According to DFT (r2SCAN), the Ca-Au-Zn compound CaAu$_6$Zn$_6$ (space group P6/mmm) has a n(Au 5d) per atom summed over filled states of 9.8, an occupied Au 5d band centre relative to E$_F$ of -4.72 eV, a n(Zn 3d) per atom summed over filled states of 10 and an occupied Zn 3d band centre relative to E$_F$ of -7.73 eV.
At the r²SCAN+rVV10 level, the sodium neptunium plutonium telluride Na$_4$Np$_3$PuTe$_8$ (space group R-3m) shows a NN Pu–Te separation of 3.15 angstrom, a NN Np–Te separation of 3.16 angstrom and a NN Na–Te separation of 3.23 angstrom.
According to hybrid DFT (HSE06), Cd$_2$Ge$_7$O$_{16}$ (space group P-4b2) has a calculated bandgap of 4.3 eV.
According to DFT (r2SCAN), the strontium rhodium vanadium oxide SrRhV$_2$O$_8$ (space group P-3m1) has a mean Bader atomic volume of strontium of 17.5 Å³, a mean Bader atomic volume of rhodium of 10.6 Å³, a mean Bader atomic volume of vanadium of 7.7 Å³ and a mean Bader atomic volume of oxygen of 16.0 Å³.
According to hybrid DFT (HSE06), the rubidium yttrium scandium selenide Rb$_2$YScSe$_4$ (space group P2/m) has a calculated minimum vertical gap between the valence and conduction bands of 2.49 eV, a calculated SOC-corrected band gap of 2.33 eV and a calculated minimum direct band gap with spin-orbit coupling of 2.34 eV.
At the DFT (r2SCAN) level, the Sr-Pd-In-Sn compound Sr$_3$PdIn$_3$Sn$_2$ (space group P-62m) shows a ħω_p (intraband, unscreened) of 3.25 eV, a lowest of the three principal unscreened plasma energies of 3.04 eV, a lowest bulk plasmon energy of 11.53 eV, a Q$_{LSP}$ (−ε′/ε″) at 633 nm of 0.32, a solar absorptance of an opaque sample of 44 % and a luminous transmittance of a 10 nm thick film of 26 %.
At the DFT (r2SCAN) level, the La-Pd-In compound LaPd$_4$In$_6$ (space group P-6m2) shows an elastic shear modulus of 31.2 GPa, a Young's modulus of elasticity of 84.9 GPa, a Poisson's coefficient ν of 0.36, a ρ of 9.04 g/cc, a K of 99.5 GPa and an A^U of 0.13.
At the DFT (r2SCAN) level, the Na-Sr-Zn compound Na$_2$Sr$_2$Zn (space group I4/mmm) shows an interband imaginary permittivity ε″ at 0.5 eV of 120, an interband imaginary permittivity ε″ at 0.75 eV of 46, an interband imaginary permittivity ε″ at 1 eV of 17, an interband imaginary permittivity ε″ at 1.25 eV of 10, an interband imaginary permittivity ε″ at 1.5 eV of 9.1 and an interband imaginary permittivity ε″ at 2 eV of 3.8.
At the hybrid DFT (HSE06) level, the strontium manganese oxide Sr$_2$Mn$_2$O$_5$ (space group P4/mmm) shows a calculated minimum vertical gap between the valence and conduction bands of 1.95 eV.
At the DFT (r2SCAN) level, the yttrium germanide Y$_2$Ge$_3$ (space group P4/mbm) shows an E$_{form}$ of -0.7 eV atom⁻¹.
According to r²SCAN+rVV10, IrS$_4$Sb (space group C2/m) has an in-plane conduction-band effective mass of 0.48 m_0, an electron DOS effective mass of 0.70 m_0, an effective density of states in the conduction band at room temperature of 1.5e+19 per cm³, an energy difference between the first and second conduction bands of 0.75 eV, an effective mass of holes of 0.89 m_0 and an in-plane hole mass of 0.77 m_0.
At the DFT (r2SCAN) level, the Ni-Au-In compound NiAu$_{14}$In (space group Amm2) shows a mean Bader atomic volume of nickel of 12.5 Å³, a mean Bader atomic volume of gold of 17.8 Å³ and a mean Bader atomic volume of indium of 14.9 Å³.